DFT results

Crystal  Symmetry  System  Theory  Remark  Result
tantalum interstitial in amorphous W4N  -  relaxed from the largest voids, mean over sites  DFT-r2SCAN  not checked against measurements; a learned potential made the glass  incorporation energy with respect to bulk Ta 0.31 eV
an extra Li atom in amorphous TaN  -  relaxed from the largest voids, mean over sites  DFT-r2SCAN  not checked against measurements; a learned potential made the glass; the glass settled further at some sites  incorporation energy with respect to bulk Li -0.72 eV
glassy Al2O3  -  one H2 molecule, at one cell's lowest site, centred 2.61 Å from the nearest atom of the undisturbed glass, closest contact H to O 2.32 Å  rev-vdW-DF2 on r2SCAN+rVV10 geometries  not checked against measurements; a learned potential made the glass  ΔE_sol (free gas → dissolved state, negative if exothermic) 0.07 eV
Ti2AlC  P63/mmc  interstitial B, most stable site, B next to 3 Al, B taken from α-rhombohedral B  r2SCAN+rVV10 on rescaled r2SCAN geometries  not checked against measurements  energy of solution ΔE_sol (ZPE not included) 0.18 eV
hydrogenated silicon nitride glass (SiN:H, H atomic fraction 20%) represented by Si44N62H26  -  one H2O molecule, at one cell's lowest site, centred 2.13 Å from the nearest atom of the undisturbed glass, closest contact H to N 1.90 Å  rev-vdW-DF2 on r2SCAN+rVV10 geometries  not checked against measurements; the glass is a bond-switching model; for the intact gas, which may also react with the glass  ΔE_sol (free gas → dissolved state, negative if exothermic) -0.86 eV
rhodium silicide (RhSi)  Pnma  O_{i}, most stable site, O next to 3 Si and 1 Rh, O taken from O2 gas  DFT-r2SCAN  not checked against measurements  energy of solution ΔE_sol (ZPE not included) 0.25 eV; heat of solution with zero-point correction 0.28 eV
an extra Rb atom in organosilicate glass (SiCOH) with CH2 as a quarter of its bridges  -  charge +1, Fermi level at mid-gap, mean over cells' lowest sites  PBEsol on r2SCAN geometries  not checked against measurements; the glass is a bond-switching model  incorporation energy with respect to bulk Rb -1.44 eV; solution energy relative to an isolated Rb atom -2.27 eV
interstitial Ga in amorphous BN with sp²-hybridized bonding  -  charge +1, Fermi level at mid-gap, mean over cells' lowest sites  PBEsol on r2SCAN geometries  not checked against measurements; the glass is a bond-switching model; the glass settled further in some cells; this method may prefer other sites  incorporation energy with respect to bulk Ga -0.14 eV; solution energy relative to an isolated Ga atom -3.21 eV
amorphous organosilica (SiCOH) with a quarter of its siloxane linkages replaced by Si-CH2-Si (represented by Si32C16O48H32)  -  one N2 molecule, at one cell's lowest site, centred 2.7 Å from the nearest atom of the undisturbed glass, closest contact N to H 2.58 Å  PBE0-D3(BJ) on r2SCAN+rVV10 geometries  not checked against measurements; the glass is a bond-switching model  ΔE_sol (free gas → dissolved state, negative if exothermic) -0.28 eV
glassy Si3N4  -  one H2 molecule, at one cell's lowest site, centred 2.39 Å from the nearest atom of the undisturbed glass, closest contact H to N 2.24 Å  r2SCAN on r2SCAN+rVV10 geometries  not checked against measurements; a learned potential made the glass; for the intact gas, which may also react with the glass  ΔE_sol (free gas → dissolved state, negative if exothermic) 0.47 eV
titanium trialuminide (TiAl3)  I4/mmm  Mo_{Ti}  RPBE on r2SCAN geometries  not checked against measurements  solution energy of Mo relative to bulk Mo and bulk Ti 0.17 eV
extra Cu atom in organosilicate glass (SiCOH), CH2 bridge fraction 25%  -  charge 0, mean over cells' lowest sites  r2SCAN+rVV10 on r2SCAN geometries  not checked against measurements; the glass is a bond-switching model  incorporation energy with respect to bulk Cu 3.19 eV; solution energy relative to an isolated Cu atom -0.95 eV